Calculated properties

Compound, Case, Functional, Distance between Ga and its nearest neighbor Te in the 0 charge state [Å], off-center displacement of Ga (charge state 0) [Å]
rhombohedral Bi2Te3, Ga_Bi, r2SCAN+rVV10, 2.69, 0.69